rev-vdW-DF2 gives the band of the symmetric C-H stretch of CH3 bonded to Si (3 modes per cell) at the reacting site after the step Si-H* + SiMe3(NMe2) → Si-SiMe3* + HNMe2 on Si(100)-(2×1), with one H on each dimer atom (1.2 nm² cell) (remark: the product may have lower forms) a mean length of the stretching bonds of 1.103 Å.
r²SCAN+rVV10 predicts that the band of the Si-O stretch of OH bonded to Hf and Si (mixed with the motion of the slab's own bonds; one mode per cell) at the reacting site after the step O-HfCl3* + NH3 → O-HfCl2(NH2)* + HCl (earlier: HfCl4 binds at O-H and loses Cl as HCl) on hydroxylated α-cristobalite SiO2(101) (single silanols, 4.9 OH/nm²) (1.6 nm² cell) (remark: the product may have lower forms) has a mean length of the stretching bonds of 1.672 Å, a Cartesian force constant between the bond's two atoms (along the bond) of 19.2 eV/Å² and a share of the named motion in the band of 69 %.
r²SCAN+rVV10 predicts that the band of the antisymmetric Si-H stretch of SiH3 bonded to Si (one mode per cell) at the reacting site after the step Si2H6(g) → Si2H5* + H* (at the two atoms of one dimer (bare Si and bare Si)) on clean Si0.25Ge0.75(001)-2×1 (2.5 nm² cell) (remark: the product may have lower forms) has a mean length of the stretching bonds of 1.484 Å and a Cartesian force constant between the bond's two atoms (along the bond) of 16.8 eV/Å².
rev-vdW-DF2 predicts that the band of the N-H stretch of weakly hydrogen-bonded NH2 bonded to Al and N (one mode per cell) at the reacting site after the step N2H4(g) → N2H3* + H* (at two bonded surface atoms (bare Al and bare N)) on clean AlN(10-10) (1.2 nm² cell) (remark: the product may have lower forms) has a mean length of the stretching bonds of 1.044 Å.
rev-vdW-DF2 gives the band of the C-C stretch of CH bonded to two C and Hf (mixed with the C-C stretch of CH bonded to two C; bend of CH bonded to two C and Hf; the 3rd highest in wavenumber of 4 such; one mode per cell) at the reacting site after the step O-H* + Hf(MeCp)2Me(OMe) → O-Hf(MeCp)2(OMe)* + CH4 on hydroxylated α-Al2O3(0001), with 15.3 bridging OH per nm² (1.4 nm² cell) (remark: the product may have lower forms) a mean length of the stretching bonds of 1.453 Å.
rev-vdW-DF2 gives the band of the O-H stretch of weakly hydrogen-bonded OH bonded to two Hf (one mode per cell) at the reacting site after the step OH* + aniline → NHPh* + H2O on hydroxylated m-HfO2(-111) with 2.3 terminal and 2.3 bridging OH groups per nm² (1.3 nm² cell) (remark: the product may have lower forms) a mean length of the stretching bonds of 0.987 Å.
DFT (PBEsol) predicts that the band of the Ge-H stretch of GeH bonded to three Ge (one mode per cell) at the reacting site after the step O-H* + Hf(NMe2)4 → O-Hf(NMe2)3* + HNMe2 on Ge(100)-(2×1), with one OH and one H on each dimer, and every OH on the same side of the row (1.3 nm² cell) (remark: the product may have lower forms) has a mean length of the stretching bonds of 1.548 Å.
r²SCAN+rVV10 predicts that the band of the antisymmetric N-H stretch of weakly hydrogen-bonded NH2 bonded to Si (4 modes per cell) at the reacting site before the step N-MoF5* + NH3 → N-MoF4(NH2)* + HF (earlier: MoF6 binds at N-H and loses F as HF; one surface proton had also moved) on β-Si3N4(0001) with 6.0 NH2/nm² and 6.0 NH/nm² (1.5 nm² cell) has a mean length of the stretching bonds of 1.010 Å, a Cartesian force constant between the bond's two atoms (along the bond) of 42.4 eV/Å² and a hydrogen-bond length from H to F or N of 2.34 Å.